Relaxed structures from a DFT study of interstitial H near the interface of orthorhombic Hf0.5Zr0.5O2(100) on amorphous Al2O3

They can include metastable forms and reference structures, such as a clean host or a free molecule. Learned potentials proposed many of the starting structures, and made any amorphous part.

A periodic cell (Al54HHf25O181Zr25, net moment 1 μB), relaxed in r2SCAN:
286
Lattice="11.3069 0 0 0.0483 11.343 0 0 0 24.4208" pbc="T T T"
O 7.115 3.966 0.034
O 6.2 1.598 0.08
O 3.619 8.189 0.109
O 7.519 8.704 0.115
O 4.491 10.778 0.092
O 1.39 3.414 0.161
O 4.695 4.485 0.217
O 8.625 6.126 0.156
O 10.082 10.088 0.376
O 8.989 2.179 0.495
O 11.132 6.459 0.515
O 1.817 10.99 0.523
Zr 6.428 11.101 0.94
Zr 1.914 1.655 1.137
Zr 8.869 4.256 1.147
Zr 4.144 6.392 1.051
Zr 11.103 8.331 1.23
Hf 1.077 5.074 1.417
Hf 9.88 0.621 1.546
Hf 5.545 3.046 1.453
Hf 7.553 7.219 1.503
Hf 3.256 9.737 1.462
O 3.791 1.82 1.796
O 8.175 10.952 1.962
O 10.657 4.039 2.069
O 1.554 8.594 2.062
O 5.937 6.162 2.219
O 9.448 7.923 2.417
O 0.421 1.137 2.499
O 2.8 5.641 2.525
O 5.096 10.214 2.468
O 7.316 3.411 2.551
O 6.07 1.217 2.692
O 3.873 8 2.727
O 1.638 3.395 2.777
O 8.377 5.674 2.795
O 10.586 10.269 2.852
O 0.38 6.401 3.104
O 7.101 8.54 3.106
O 2.65 10.935 3.128
O 9.402 1.761 3.215
O 4.879 3.936 3.211
Zr 4.357 0.643 3.723
Zr 8.815 9.659 3.709
Zr 11.156 2.892 3.784
Zr 2.12 7.434 3.79
Zr 6.595 5.132 3.864
Hf 7.565 1.841 4.067
Hf 3.076 4.088 4.111
Hf 9.889 6.369 4.081
Hf 5.332 8.659 4.087
Hf 0.809 10.9 4.104
O 3.176 2.022 4.625
O 0.946 8.862 4.644
O 7.717 11.114 4.616
O 10.007 4.335 4.661
O 5.44 6.617 4.687
O 0.152 1.281 5.146
O 2.417 5.827 5.133
O 9.223 8.098 5.096
O 4.691 10.393 5.127
O 6.944 3.528 5.176
O 5.806 1.302 5.359
O 1.312 3.556 5.406
O 8.099 5.831 5.386
O 3.56 8.132 5.378
O 10.364 10.375 5.425
O 8.844 2.012 5.828
O 4.353 4.295 5.829
O 11.13 6.563 5.824
O 6.633 8.848 5.803
O 2.08 11.077 5.85
Zr 1.955 1.791 6.417
Zr 8.755 4.074 6.415
Zr 4.226 6.373 6.405
Zr 11.02 8.644 6.415
Zr 6.518 10.901 6.388
Hf 9.99 0.607 6.739
Hf 5.499 2.873 6.728
Hf 0.972 5.146 6.733
Hf 7.785 7.43 6.711
Hf 3.266 9.699 6.754
O 6.092 6.269 7.235
O 3.794 1.706 7.291
O 10.59 3.982 7.316
O 1.556 8.546 7.285
O 8.329 10.802 7.306
O 2.74 5.666 7.727
O 0.458 1.128 7.779
O 7.257 3.41 7.751
O 9.545 7.944 7.773
O 5.073 10.187 7.805
O 6.15 1.144 8.021
O 1.641 3.386 8.042
O 8.465 5.667 7.995
O 3.917 7.956 8.006
O 10.68 10.216 8.033
O 9.386 1.763 8.479
O 4.902 4.009 8.453
O 0.38 6.261 8.482
O 7.181 8.489 8.465
O 2.704 10.787 8.51
Zr 6.615 5.182 8.979
Zr 2.129 7.398 9.017
Zr 4.392 0.575 9.051
Zr 11.126 2.844 9.052
Zr 8.89 9.691 9.082
Hf 3.124 4.018 9.35
Hf 7.595 1.819 9.398
Hf 9.892 6.35 9.37
Hf 5.398 8.594 9.402
Hf 0.844 10.87 9.38
O 5.361 6.543 9.824
O 0.936 8.789 9.918
O 3.322 2.038 9.959
O 10.017 4.321 10.033
O 7.728 11.147 9.955
O 6.958 3.578 10.315
O 2.416 5.718 10.279
O 11.265 1.196 10.432
O 9.32 8.067 10.431
O 4.744 10.328 10.529
O 8.015 5.879 10.557
O 10.297 10.378 10.645
O 5.772 1.322 10.713
O 1.278 3.464 10.679
O 3.529 8.061 10.677
O 6.797 8.875 11.023
O 8.784 2.027 11.199
O 4.362 4.258 11.226
O 11.134 6.565 11.228
O 2.056 10.841 11.244
Zr 1.843 1.533 11.434
Zr 8.489 4.099 11.58
Zr 4.155 6.291 11.642
Zr 11.09 8.742 11.663
Zr 6.546 10.862 11.713
Hf 0.938 5.076 11.853
Hf 7.909 7.426 11.97
Hf 10.033 0.624 12.149
Hf 3.407 9.544 12.129
Hf 5.272 2.702 12.193
O 5.953 6.82 12.363
O 3.413 1.939 12.738
O 8.441 10.662 12.705
O 10.428 4.247 12.771
O 2.412 5.946 12.759
O 1.519 8.522 12.822
O 0.352 1.672 12.941
O 7.017 3.433 12.976
O 8.415 5.686 13.132
O 11.123 10.366 13.122
O 6.126 0.932 13.216
H 9.972 5 13.227
O 9.701 8.087 13.156
O 5.24 9.802 13.217
O 3.845 7.725 13.45
O 9.396 2.042 13.895
O 1.359 3.899 13.869
Al 5.648 7.81 13.908
O 7.417 8.229 13.862
O 2.885 10.443 13.919
Al 10.99 2.938 14.01
Al 2.862 2.878 14.139
O 4.379 3.787 14.127
Al 2.133 7.184 14.072
Al 8.688 9.517 14.086
Al 1.209 9.934 14.201
Al 7.87 2.762 14.354
O 0.31 6.369 14.481
Al 6.406 0.339 14.842
Al 7.692 5.774 14.766
O 5.933 6.074 14.794
Al 10.21 7.395 14.784
Al 4.234 9.954 15.019
Al 4.476 5.156 15.193
O 1.578 8.434 15.312
O 7.788 10.561 15.267
O 8.095 4.162 15.425
Al 0.991 4.966 15.41
O 2.764 5.828 15.36
O 10.043 9.081 15.427
O 6.985 1.83 15.503
O 2.26 2.154 15.531
O 5.288 8.528 15.508
O 10.819 3.874 15.601
O 0.781 10.995 15.643
O 8.943 6.618 15.753
O 5.07 11.338 15.812
Al 1.649 0.929 16.511
O 3.25 9.945 16.539
Al 11.03 9.989 16.608
Al 9.372 3.992 16.669
O 4.45 4.885 16.951
Al 6.126 8.156 17.017
Al 2.221 8.653 16.967
Al 8.22 10.31 16.964
Al 7.327 1.994 17.195
O 1.178 5.235 17.23
O 9.079 2.332 17.283
O 7.865 8.638 17.342
O 6.658 6.463 17.424
Al 2.935 5.67 17.482
O 9.819 10.915 17.456
Al 4.347 11.02 17.496
Al 8.566 6.894 17.687
O 7.301 0.301 17.753
O 2.798 0.673 17.841
O 0.465 1.4 17.758
O 3.106 7.391 17.775
O 0.732 9.194 17.83
O 6.451 3.225 17.924
Al 5.944 4.866 17.909
O 5.355 9.437 17.932
O 8.995 5.087 17.998
Al 10.108 1.209 18.223
O 10.343 7.167 18.256
Al 0.224 5.863 18.6
O 5.061 0.309 19.01
Al 1.647 1.105 19.172
O 3.116 5.359 19.303
Al 0.05 8.351 19.314
Al 6.895 0.116 19.467
O 1.223 7.012 19.492
Al 5 9.241 19.616
O 1.671 2.86 19.744
O 5.856 4.961 19.672
O 7.988 6.824 19.717
O 10.186 2.127 19.779
O 10.855 4.749 19.784
Al 3.064 7.255 19.766
O 3.22 9.219 19.837
O 4.997 7.5 19.867
O 8.768 0.183 20.022
Al 9.043 5.146 19.964
O 0.528 11.205 19.98
O 9.831 8.918 20.138
Al 3.05 3.894 20.244
O 4.445 2.847 20.317
O 8.115 3.712 20.317
Al 6.311 6.478 20.342
Al 4.443 1.094 20.448
O 6.801 1.639 20.366
Al 0.079 3.211 20.416
O 6.423 10.027 20.358
O 2.762 0.56 20.505
Al 6.268 3.391 20.454
Al 8.591 1.985 20.641
Al 2.055 10.258 20.748
Al 10.246 10.609 20.661
O 0.828 8.953 20.975
Al 8.91 7.712 21.148
O 9.316 6.003 21.571
O 3.041 7.184 21.804
O 2.513 4.305 21.936
O 5.003 0.311 21.968
O 7.745 8.722 22.043
O 0.211 2.763 22.122
O 6.422 6.27 22.078
Al 6.325 10.311 22.108
O 6.213 3.533 22.27
O 8.729 2.072 22.408
O 0.468 6.36 22.44
Al 0.278 8.12 22.411
O 2.784 10.113 22.417
O 10.296 10.586 22.412
Al 2.13 5.912 22.644
O 5.297 8.908 22.555
Al 3.593 8.567 22.804
Al 1.789 2.989 22.915
O 9.872 8.001 22.9
Al 3.646 0.151 23.113
Al 6.59 7.794 23.115
Al 10.06 6.007 23.295
O 2.733 1.611 23.386
Al 7.268 2.502 23.373
Al 10.181 2.472 23.425
Al 6.049 4.99 23.4
Al 8.85 9.597 23.408
O 7.44 10.887 23.382
O 10.038 4.23 23.773
O 0.822 8.946 23.831
Al 0.255 10.688 23.819
O 11.153 1.105 24.233
O 5.919 6.694 24.331
O 2.419 5.844 24.374

A periodic cell (Al54HHf25O181Zr25, charge -1), relaxed in r2SCAN:
286
Lattice="11.3069 0 0 0.0483 11.343 0 0 0 24.4208" pbc="T T T"
O 7.113 3.937 0.01
O 6.195 1.58 0.062
O 1.375 3.387 0.149
O 8.617 6.103 0.139
O 3.614 8.167 0.101
O 7.526 8.678 0.106
O 4.48 10.765 0.088
O 4.695 4.467 0.204
O 10.084 10.061 0.37
O 9.011 2.164 0.514
O 11.126 6.429 0.502
O 1.811 10.964 0.513
Zr 6.427 11.082 0.921
Zr 4.142 6.373 1.044
Zr 1.91 1.63 1.123
Zr 8.866 4.234 1.131
Zr 11.103 8.298 1.215
Hf 5.544 3.027 1.441
Hf 1.075 5.049 1.411
Hf 9.882 0.595 1.54
Hf 7.55 7.195 1.491
Hf 3.254 9.717 1.452
O 3.788 1.808 1.776
O 8.17 10.93 1.949
O 10.651 4.028 2.061
O 1.55 8.579 2.053
O 5.934 6.139 2.209
O 9.445 7.902 2.403
O 0.42 1.117 2.485
O 7.313 3.395 2.539
O 2.8 5.62 2.518
O 5.097 10.195 2.455
O 6.069 1.202 2.679
O 3.87 7.982 2.716
O 1.634 3.378 2.766
O 8.374 5.654 2.78
O 10.575 10.254 2.856
O 0.379 6.389 3.085
O 7.098 8.521 3.087
O 2.649 10.923 3.109
O 9.399 1.741 3.211
O 4.878 3.916 3.2
Zr 4.356 0.63 3.71
Zr 8.803 9.642 3.699
Zr 11.15 2.875 3.774
Zr 2.118 7.419 3.782
Zr 6.593 5.115 3.856
Hf 7.563 1.83 4.061
Hf 3.075 4.073 4.102
Hf 9.887 6.354 4.063
Hf 5.331 8.647 4.075
Hf 0.808 10.883 4.094
O 3.173 2.007 4.604
O 10.007 4.323 4.645
O 0.947 8.846 4.638
O 7.721 11.105 4.606
O 5.44 6.604 4.672
O 0.148 1.266 5.122
O 2.415 5.814 5.12
O 9.222 8.083 5.079
O 4.689 10.382 5.105
O 6.944 3.517 5.171
O 5.805 1.292 5.351
O 1.314 3.542 5.394
O 8.101 5.817 5.362
O 3.558 8.12 5.365
O 10.373 10.357 5.434
O 8.843 2.004 5.819
O 4.351 4.28 5.82
O 11.131 6.552 5.803
O 6.635 8.841 5.775
O 2.091 11.071 5.82
Zr 1.949 1.778 6.403
Zr 8.758 4.072 6.409
Zr 4.235 6.358 6.4
Zr 11.008 8.622 6.412
Zr 6.517 10.895 6.383
Hf 9.977 0.598 6.732
Hf 5.501 2.866 6.733
Hf 0.975 5.136 6.722
Hf 7.779 7.412 6.695
Hf 3.266 9.692 6.732
O 6.095 6.237 7.218
O 3.79 1.705 7.274
O 10.595 3.975 7.287
O 1.542 8.578 7.291
O 8.32 10.801 7.301
O 0.458 1.095 7.731
O 2.745 5.652 7.706
O 7.267 3.406 7.75
O 9.53 7.935 7.76
O 5.056 10.195 7.774
O 6.155 1.15 8.017
O 1.621 3.379 8.041
O 8.47 5.662 7.977
O 3.915 7.951 7.98
O 10.642 10.189 8.05
O 0.391 6.284 8.447
O 7.162 8.493 8.404
O 9.405 1.772 8.468
O 4.903 3.966 8.472
O 2.685 10.799 8.481
Zr 4.394 0.582 9.04
Zr 6.64 5.162 9.004
Zr 2.138 7.387 9.014
Zr 11.116 2.857 9.054
Zr 8.815 9.692 9.122
Hf 0.829 10.799 9.303
Hf 7.611 1.867 9.411
Hf 3.109 3.998 9.363
Hf 9.904 6.386 9.357
Hf 5.4 8.58 9.386
O 5.37 6.535 9.788
O 3.186 1.958 9.926
O 0.944 8.803 9.932
O 7.726 11.203 9.944
O 10.072 4.366 9.984
O 2.445 5.725 10.237
O 0.186 1.172 10.301
O 7.024 3.602 10.34
O 9.354 8.099 10.426
O 4.764 10.33 10.45
O 8.073 5.904 10.534
O 3.532 8.071 10.638
O 5.74 1.367 10.694
O 1.304 3.47 10.704
O 10.289 10.43 10.654
O 6.909 8.921 10.902
O 8.898 2.034 11.154
O 4.361 4.227 11.197
O 11.137 6.609 11.207
O 2.139 10.909 11.182
Zr 1.862 1.536 11.538
Zr 4.129 6.28 11.616
Zr 8.619 4.172 11.663
Zr 11.079 8.767 11.692
Zr 6.505 10.873 11.685
Hf 0.823 5.045 11.885
Hf 7.913 7.43 11.963
Hf 3.436 9.532 12.13
Hf 10.004 0.623 12.183
Hf 5.311 2.734 12.222
O 5.952 6.864 12.277
O 10.445 4.152 12.649
O 2.371 5.922 12.731
O 8.411 10.734 12.722
O 3.375 2.032 12.755
O 0.36 1.691 12.926
O 1.52 8.533 12.869
O 5.306 9.676 12.949
O 7.087 3.364 12.957
O 8.328 5.725 13.087
O 11.18 10.427 13.079
O 5.948 0.905 13.208
O 9.696 8.187 13.209
O 3.864 7.666 13.329
Al 5.611 7.865 13.842
O 7.375 8.221 13.849
O 9.395 2.011 13.94
O 1.33 3.942 13.881
O 2.923 10.461 13.908
Al 10.94 3.021 13.953
O 4.444 3.812 14.102
Al 2.215 7.142 14.078
Al 8.491 9.584 14.11
Al 2.869 2.993 14.16
Al 1.219 9.909 14.193
Al 7.865 2.744 14.396
O 0.416 6.515 14.626
Al 7.729 5.847 14.746
O 5.951 6.122 14.761
Al 6.152 0.366 14.868
Al 10.281 7.599 14.851
H 0.24 8.786 15.12
Al 4.545 5.161 15.201
O 7.5 10.583 15.243
O 2.358 8.442 15.324
Al 3.858 9.768 15.314
O 8.053 4.199 15.408
Al 0.977 4.997 15.425
O 2.816 5.737 15.368
O 6.867 1.843 15.5
O 2.289 2.222 15.527
O 5.197 8.542 15.482
O 10.791 3.932 15.585
O 9.566 9.325 15.578
O 0.85 11.027 15.635
O 9.001 6.675 15.744
O 4.832 11.29 15.819
Al 1.712 0.987 16.515
Al 11.008 9.99 16.48
Al 9.34 4.032 16.632
Al 8.301 10.249 16.824
O 3.09 10.046 16.915
O 4.512 4.84 16.953
Al 6.108 8.177 16.984
Al 2.237 8.583 17.093
Al 7.325 1.944 17.187
O 9.075 2.346 17.196
O 1.207 5.208 17.248
O 6.648 6.464 17.39
O 7.821 8.635 17.391
O 9.871 10.956 17.448
Al 2.979 5.6 17.481
Al 4.329 11.121 17.564
O 7.367 0.255 17.737
O 0.511 1.443 17.747
Al 8.535 6.9 17.678
O 0.629 9.061 17.717
O 3.152 7.316 17.835
O 2.886 0.922 17.863
Al 6.013 4.837 17.894
O 5.329 9.434 17.917
O 6.48 3.171 17.982
O 8.899 5.069 17.988
Al 10.144 1.249 18.11
O 10.314 7.079 18.3
Al 0.247 5.819 18.613
O 5.112 0.32 19.02
Al 1.679 1.121 19.175
O 3.114 5.306 19.32
Al 11.322 8.306 19.284
Al 6.939 0.054 19.452
O 1.222 6.992 19.491
Al 4.988 9.196 19.589
O 10.156 2.053 19.732
O 10.829 4.689 19.748
O 5.883 4.944 19.654
O 7.968 6.814 19.718
O 1.651 2.837 19.799
Al 3.072 7.201 19.779
O 3.21 9.174 19.844
Al 9.024 5.124 19.934
O 4.986 7.466 19.889
O 0.56 11.182 19.959
O 8.722 0.107 20.138
O 9.825 8.893 20.123
O 4.449 2.828 20.321
O 8.135 3.668 20.321
Al 3.045 3.855 20.267
Al 6.308 6.456 20.342
O 6.393 9.985 20.348
O 6.795 1.598 20.37
Al 0.031 3.154 20.4
Al 6.283 3.358 20.401
O 2.798 0.524 20.494
Al 4.482 1.08 20.458
Al 8.578 1.92 20.645
Al 10.261 10.583 20.645
Al 2.055 10.233 20.733
O 0.815 8.933 20.956
Al 8.899 7.692 21.125
O 9.32 5.983 21.545
O 3.04 7.148 21.809
O 5.016 0.291 21.982
O 2.505 4.275 21.955
O 7.745 8.706 22.036
O 0.174 2.724 22.111
O 6.427 6.253 22.077
Al 6.334 10.282 22.091
O 6.199 3.526 22.236
O 8.711 2.043 22.417
O 0.464 6.337 22.429
Al 0.271 8.1 22.393
O 2.78 10.085 22.411
O 10.322 10.552 22.403
Al 2.122 5.883 22.649
O 5.299 8.889 22.565
Al 3.594 8.542 22.793
Al 1.757 2.953 22.899
O 9.868 7.974 22.891
Al 3.64 0.126 23.098
Al 6.593 7.775 23.111
Al 7.225 2.488 23.325
Al 10.053 5.984 23.274
O 2.713 1.58 23.369
Al 10.161 2.444 23.428
Al 6.046 4.972 23.383
Al 8.856 9.573 23.395
O 7.441 10.86 23.379
O 10.03 4.208 23.758
O 0.822 8.912 23.821
Al 0.259 10.659 23.81
O 11.149 1.076 24.224
O 5.916 6.676 24.326
O 2.413 5.823 24.376

A periodic cell (Al54HHf25O181Zr25, charge -1), relaxed in r2SCAN:
286
Lattice="11.3069 0 0 0.0483 11.343 0 0 0 24.4208" pbc="T T T"
O 7.107 3.959 0.042
O 6.19 1.592 0.083
O 3.614 8.18 0.114
O 7.524 8.686 0.112
O 4.481 10.77 0.093
O 1.383 3.405 0.159
O 4.688 4.478 0.217
O 8.617 6.115 0.157
O 10.077 10.077 0.38
O 8.97 2.169 0.489
O 11.124 6.447 0.509
O 1.808 10.984 0.522
Zr 6.414 11.1 0.951
Zr 1.903 1.647 1.141
Zr 4.135 6.385 1.059
Zr 8.858 4.248 1.153
Zr 11.093 8.316 1.236
Hf 1.07 5.063 1.42
Hf 5.532 3.038 1.46
Hf 7.542 7.209 1.508
Hf 3.246 9.73 1.467
Hf 9.867 0.612 1.551
O 3.781 1.814 1.79
O 8.162 10.94 1.959
O 10.649 4.027 2.062
O 1.543 8.591 2.063
O 5.922 6.157 2.224
O 9.434 7.914 2.416
O 0.408 1.129 2.495
O 2.79 5.632 2.527
O 5.085 10.206 2.467
O 7.302 3.403 2.558
O 6.058 1.208 2.695
O 3.856 7.995 2.734
O 1.627 3.389 2.778
O 8.36 5.664 2.789
O 10.566 10.265 2.857
O 0.365 6.399 3.091
O 7.085 8.53 3.106
O 2.637 10.93 3.123
O 9.385 1.756 3.212
O 4.865 3.927 3.215
Zr 4.349 0.624 3.733
Zr 8.799 9.65 3.722
Zr 11.144 2.884 3.789
Zr 2.106 7.425 3.799
Zr 6.575 5.127 3.877
Hf 7.551 1.837 4.08
Hf 3.064 4.08 4.123
Hf 9.872 6.364 4.078
Hf 5.321 8.639 4.104
Hf 0.797 10.884 4.108
O 3.165 2.009 4.617
O 9.988 4.331 4.649
O 0.93 8.848 4.643
O 7.706 11.108 4.618
O 5.406 6.599 4.694
O 0.135 1.268 5.129
O 2.394 5.818 5.133
O 9.203 8.086 5.092
O 4.675 10.376 5.123
O 6.923 3.523 5.188
O 5.793 1.287 5.362
O 1.304 3.541 5.403
O 8.075 5.829 5.373
O 3.541 8.118 5.394
O 10.351 10.359 5.43
O 8.823 2.009 5.825
O 4.33 4.278 5.844
O 11.109 6.553 5.807
O 6.619 8.836 5.801
O 2.068 11.062 5.841
Zr 1.949 1.775 6.411
Zr 8.738 4.088 6.427
Zr 4.19 6.364 6.44
Zr 10.989 8.62 6.428
Zr 6.496 10.885 6.403
Hf 9.96 0.604 6.726
Hf 5.487 2.852 6.743
Hf 0.94 5.137 6.736
Hf 7.771 7.41 6.735
Hf 3.233 9.671 6.777
O 6.059 6.263 7.245
O 3.787 1.683 7.282
O 10.582 3.939 7.275
O 1.51 8.55 7.302
O 8.309 10.796 7.303
O 0.443 1.108 7.735
O 2.701 5.644 7.727
O 7.255 3.393 7.77
O 9.507 7.96 7.778
O 5.039 10.177 7.802
O 6.151 1.134 8.033
O 8.461 5.661 7.973
O 3.845 7.952 8.042
O 10.642 10.209 8.035
O 1.61 3.365 8.053
O 0.322 6.252 8.449
O 9.398 1.746 8.48
O 4.874 3.931 8.471
O 7.146 8.5 8.453
O 2.681 10.825 8.495
Zr 6.58 5.136 8.991
Zr 4.399 0.559 9.055
Zr 11.105 2.845 9.052
Zr 2.032 7.348 9.099
Zr 8.841 9.691 9.099
Hf 0.817 10.864 9.29
Hf 7.614 1.855 9.446
Hf 3.096 3.984 9.369
Hf 5.371 8.536 9.422
Hf 9.851 6.338 9.472
O 5.274 6.512 9.797
O 3.191 1.951 9.932
O 10.006 4.326 9.948
O 0.972 8.915 9.891
O 7.726 11.173 9.967
O 0.201 1.211 10.331
O 2.499 5.689 10.262
O 6.98 3.557 10.389
O 7.783 5.921 10.447
O 9.356 8.113 10.446
O 4.755 10.298 10.517
O 10.312 10.46 10.634
O 5.741 1.314 10.705
O 1.306 3.494 10.733
O 3.495 8.051 10.717
O 0.222 6.758 11.023
O 6.843 8.876 10.998
O 8.909 2.029 11.164
O 4.379 4.213 11.222
O 2.131 10.934 11.218
H 9.598 6.024 11.476
Zr 1.905 1.567 11.561
Zr 8.643 4.281 11.649
Zr 11.119 8.794 11.643
Zr 4.143 6.26 11.653
Zr 6.55 10.83 11.7
Hf 0.858 5.098 11.893
Hf 7.968 7.359 11.967
Hf 3.411 9.547 12.129
Hf 10.022 0.647 12.172
Hf 5.404 2.74 12.178
O 5.92 6.867 12.341
O 10.501 4.167 12.662
O 8.478 10.693 12.707
O 3.464 1.992 12.762
O 2.402 5.924 12.781
O 1.539 8.566 12.824
O 0.407 1.657 12.953
O 7.123 3.402 12.977
O 9.749 8.062 13.133
O 11.139 10.379 13.13
O 6.143 0.912 13.203
O 8.224 5.699 13.18
O 5.235 9.793 13.197
O 3.835 7.74 13.489
O 7.436 8.278 13.815
O 9.448 2.004 13.926
Al 10.986 3.01 13.944
O 1.402 3.873 13.948
Al 5.666 7.84 13.881
O 2.898 10.475 13.918
O 4.441 3.841 14.139
Al 2.138 7.188 14.071
Al 8.715 9.521 14.07
Al 2.942 2.914 14.193
Al 1.227 9.941 14.201
Al 7.936 2.76 14.37
O 0.343 6.381 14.482
Al 6.432 0.342 14.834
Al 7.663 5.764 14.824
O 5.927 6.133 14.828
Al 10.209 7.362 14.755
Al 4.249 9.96 15.005
Al 4.487 5.203 15.208
O 1.586 8.447 15.314
O 7.819 10.568 15.264
Al 0.99 4.97 15.415
O 2.774 5.843 15.398
O 10.056 9.063 15.416
O 7.016 1.826 15.499
O 8.082 4.155 15.468
O 5.335 8.565 15.496
O 2.427 2.099 15.567
O 10.816 3.893 15.599
O 0.799 10.996 15.65
O 8.948 6.615 15.765
O 5.098 11.335 15.811
Al 1.693 0.917 16.508
O 3.274 9.935 16.529
Al 11.047 9.97 16.594
Al 9.388 4.005 16.672
O 4.468 4.896 16.963
Al 6.152 8.161 17.002
Al 2.235 8.653 16.963
Al 8.245 10.315 16.957
Al 7.343 1.996 17.192
O 1.181 5.227 17.242
O 9.095 2.34 17.278
O 7.886 8.644 17.348
O 6.679 6.464 17.429
Al 2.94 5.67 17.474
O 9.848 10.916 17.453
Al 4.369 11.008 17.49
O 0.502 1.421 17.745
Al 8.583 6.896 17.689
O 7.33 0.302 17.761
O 3.105 7.39 17.789
O 0.743 9.185 17.831
O 2.806 0.626 17.864
O 6.46 3.216 17.936
Al 5.961 4.862 17.913
O 5.367 9.422 17.937
O 9.002 5.086 18.012
Al 10.145 1.223 18.181
O 10.354 7.158 18.268
Al 0.232 5.852 18.611
O 5.077 0.307 19.003
Al 1.661 1.09 19.175
O 3.119 5.35 19.305
Al 0.06 8.344 19.316
Al 6.905 0.102 19.471
O 1.226 7.001 19.507
Al 5.004 9.223 19.616
O 5.871 4.954 19.677
O 7.992 6.823 19.725
O 10.188 2.093 19.767
O 1.676 2.844 19.753
O 10.86 4.729 19.789
Al 3.067 7.243 19.768
O 3.227 9.208 19.845
O 4.998 7.485 19.876
Al 9.047 5.135 19.966
O 0.536 11.197 19.98
O 8.748 0.154 20.069
O 9.841 8.908 20.142
Al 3.051 3.886 20.247
O 4.449 2.841 20.32
O 8.128 3.694 20.318
Al 6.318 6.471 20.349
Al 4.457 1.086 20.446
O 6.798 1.63 20.369
Al 0.076 3.186 20.412
O 6.415 10.016 20.362
O 2.775 0.551 20.514
Al 6.277 3.381 20.455
Al 8.591 1.961 20.642
Al 10.25 10.602 20.665
Al 2.063 10.249 20.752
O 0.835 8.947 20.981
Al 8.915 7.705 21.151
O 9.319 5.993 21.572
O 3.045 7.173 21.811
O 2.511 4.296 21.939
O 5.008 0.303 21.971
O 7.745 8.714 22.043
O 0.205 2.748 22.121
O 6.426 6.261 22.084
Al 6.328 10.302 22.112
O 6.221 3.525 22.273
O 8.729 2.061 22.408
O 0.468 6.354 22.44
Al 0.278 8.114 22.415
O 2.787 10.102 22.422
O 10.305 10.575 22.416
Al 2.128 5.904 22.648
O 5.3 8.898 22.562
Al 3.596 8.557 22.81
Al 1.783 2.978 22.914
O 9.87 7.992 22.899
Al 3.645 0.145 23.111
Al 6.593 7.783 23.12
Al 10.058 5.997 23.3
O 2.727 1.602 23.383
Al 7.274 2.493 23.385
Al 10.175 2.463 23.427
Al 6.045 4.981 23.405
Al 8.848 9.587 23.413
O 7.439 10.877 23.389
O 10.031 4.219 23.773
O 0.819 8.935 23.837
Al 0.252 10.678 23.827
O 11.142 1.098 24.238
O 5.911 6.686 24.334
O 2.411 5.835 24.377
